{"compound": "monoclinic La₂NiSnO₆ (lanthanum nickel tin oxide)", "space_group": "P2₁/c, #14", "system": "temp. 300 K", "method": "r2SCAN+U", "third- to second-order force ratio F_3/F_2 in percent at classical thermal displacements": 15, "% of heat-carrying phonon scattering from 4ph processes": 6, "wave-like tunneling share of κ_L in percent": 9}
{"compound": "SbBO3", "space_group": "P21/c", "system": "at 300 K", "method": "r2SCAN+rVV10", "third- to second-order force ratio F_3/F_2 in percent at classical thermal displacements": 14, "% of heat-carrying phonon scattering from 4ph processes": 21, "wave-like tunneling share of κ_L in percent": 18}
{"compound": "L10 NiCu", "system": "temp. 300 K", "method": "r2SCAN", "third- to second-order force ratio F_3/F_2 in percent at classical thermal displacements": 17, "% of heat-carrying phonon scattering from 4ph processes": 13, "wave-like tunneling share of κ_L in percent": 1}
{"compound": "rhombohedral La₇Mo₇O₃₀ (lanthanum molybdenum oxide)", "space_group": "R3̄, #148", "system": "temp. 600 K", "method": "r2SCAN+U", "third- to second-order force ratio F_3/F_2 in percent at classical thermal displacements": 21, "% of heat-carrying phonon scattering from 4ph processes": 11, "wave-like tunneling share of κ_L in percent": 49}
{"compound": "tetragonal In₂WO₆ (indium tungsten oxide)", "space_group": "P4₂/mnm, #136", "system": "temp. 600 K", "method": "r2SCAN", "third- to second-order force ratio F_3/F_2 in percent at classical thermal displacements": 22, "% of heat-carrying phonon scattering from 4ph processes": 11, "wave-like tunneling share of κ_L in percent": 13}
{"compound": "cubic Ca₃P₂ (calcium phosphide)", "space_group": "Ia3̄, #206", "system": "temp. 300 K", "method": "r2SCAN+rVV10", "third- to second-order force ratio F_3/F_2 in percent at classical thermal displacements": 18, "% of heat-carrying phonon scattering from 4ph processes": 3, "wave-like tunneling share of κ_L in percent": 9}
{"compound": "trigonal CaSnIrO₆ (calcium tin iridium oxide)", "space_group": "P3̄1c, #163", "system": "temp. 600 K", "method": "r2SCAN", "third- to second-order force ratio F_3/F_2 in percent at classical thermal displacements": 21, "% of heat-carrying phonon scattering from 4ph processes": 8, "wave-like tunneling share of κ_L in percent": 10}
{"compound": "orthorhombic MgBeO₂ (magnesium beryllium oxide)", "space_group": "Pna2₁, #33", "system": "temp. 300 K", "method": "r2SCAN", "third- to second-order force ratio F_3/F_2 in percent at classical thermal displacements": 14, "% of heat-carrying phonon scattering from 4ph processes": 5, "wave-like tunneling share of κ_L in percent": 2}
{"compound": "black dioptase (CuSiO₃)", "system": "temp. 600 K", "method": "r2SCAN", "third- to second-order force ratio F_3/F_2 in percent at classical thermal displacements": 20, "% of heat-carrying phonon scattering from 4ph processes": 25, "wave-like tunneling share of κ_L in percent": 19}
{"compound": "BeSnN2", "space_group": "I-42d", "system": "at 300 K", "method": "r2SCAN", "third- to second-order force ratio F_3/F_2 in percent at classical thermal displacements": 14, "% of heat-carrying phonon scattering from 4ph processes": 2, "wave-like tunneling share of κ_L in percent": 1}
{"compound": "KNaSi2O5", "space_group": "P21/c", "system": "at 600 K", "method": "r2SCAN", "third- to second-order force ratio F_3/F_2 in percent at classical thermal displacements": 20, "% of heat-carrying phonon scattering from 4ph processes": 21, "wave-like tunneling share of κ_L in percent": 41}
{"compound": "monoclinic NaNbS₆ (sodium niobium sulfide)", "space_group": "Cc, #9", "system": "temp. 300 K", "method": "r2SCAN", "third- to second-order force ratio F_3/F_2 in percent at classical thermal displacements": 17, "% of heat-carrying phonon scattering from 4ph processes": 17, "wave-like tunneling share of κ_L in percent": 15}
{"compound": "monoclinic La(CN₂)Br", "space_group": "P2₁/m, #11", "system": "temp. 600 K", "method": "r2SCAN", "third- to second-order force ratio F_3/F_2 in percent at classical thermal displacements": 21, "% of heat-carrying phonon scattering from 4ph processes": 15, "wave-like tunneling share of κ_L in percent": 15}
{"compound": "rhombohedral Li₆UO₆ (lithium uranium oxide)", "space_group": "R3̄m, #166", "system": "temp. 600 K", "method": "r2SCAN", "third- to second-order force ratio F_3/F_2 in percent at classical thermal displacements": 22, "% of heat-carrying phonon scattering from 4ph processes": 11, "wave-like tunneling share of κ_L in percent": 14}
{"compound": "NiIrSbO6", "space_group": "P42nm", "system": "at 600 K", "method": "r2SCAN+U", "third- to second-order force ratio F_3/F_2 in percent at classical thermal displacements": 18, "% of heat-carrying phonon scattering from 4ph processes": 6, "wave-like tunneling share of κ_L in percent": 4}
{"compound": "orthorhombic MgZnSe₂ (magnesium zinc selenide)", "space_group": "Pmn2₁, #31", "system": "temp. 600 K", "method": "r2SCAN+rVV10", "third- to second-order force ratio F_3/F_2 in percent at classical thermal displacements": 30, "% of heat-carrying phonon scattering from 4ph processes": 25, "wave-like tunneling share of κ_L in percent": 3}
{"compound": "tetragonal SnSi₂As₄", "space_group": "P4̄2m, #111", "system": "temp. 600 K", "method": "r2SCAN", "third- to second-order force ratio F_3/F_2 in percent at classical thermal displacements": 22, "% of heat-carrying phonon scattering from 4ph processes": 13, "wave-like tunneling share of κ_L in percent": 2}
{"compound": "hexagonal Gd₃CdAlS₇ (gadolinium cadmium aluminum sulfide)", "space_group": "P6₃, #173", "system": "temp. 600 K", "method": "r2SCAN", "third- to second-order force ratio F_3/F_2 in percent at classical thermal displacements": 25, "% of heat-carrying phonon scattering from 4ph processes": 11, "wave-like tunneling share of κ_L in percent": 34}
{"compound": "tetragonal CuInGeSe₄", "space_group": "I4̄, #82", "system": "temp. 300 K", "method": "r2SCAN+rVV10", "third- to second-order force ratio F_3/F_2 in percent at classical thermal displacements": 20, "% of heat-carrying phonon scattering from 4ph processes": 14, "wave-like tunneling share of κ_L in percent": 1}
{"compound": "trigonal Er₂O₂(CN₂)", "space_group": "P3̄m1, #164", "system": "temp. 300 K", "method": "r2SCAN", "third- to second-order force ratio F_3/F_2 in percent at classical thermal displacements": 15, "% of heat-carrying phonon scattering from 4ph processes": 12, "wave-like tunneling share of κ_L in percent": 3}
{"compound": "cubic W-Mo compound W₇Mo", "space_group": "Im3̄m, #229", "system": "temp. 600 K", "method": "r2SCAN", "third- to second-order force ratio F_3/F_2 in percent at classical thermal displacements": 11, "% of heat-carrying phonon scattering from 4ph processes": 17}
{"compound": "tetragonal Rb₂ScSi₄O₁₀F", "space_group": "I4/m, #87", "system": "temp. 600 K", "method": "r2SCAN", "third- to second-order force ratio F_3/F_2 in percent at classical thermal displacements": 19, "% of heat-carrying phonon scattering from 4ph processes": 30, "wave-like tunneling share of κ_L in percent": 66}
{"compound": "monoclinic Cs₂Ag₂PaTe₄ (cesium silver protactinium telluride)", "space_group": "C2/m, #12", "system": "temp. 300 K", "method": "r2SCAN+rVV10", "third- to second-order force ratio F_3/F_2 in percent at classical thermal displacements": 25, "% of heat-carrying phonon scattering from 4ph processes": 23, "wave-like tunneling share of κ_L in percent": 16}
{"compound": "hexagonal Ca₃(BO₃)P", "space_group": "P6₃/mmc, #194", "system": "temp. 300 K", "method": "r2SCAN", "third- to second-order force ratio F_3/F_2 in percent at classical thermal displacements": 14, "% of heat-carrying phonon scattering from 4ph processes": 11, "wave-like tunneling share of κ_L in percent": 10}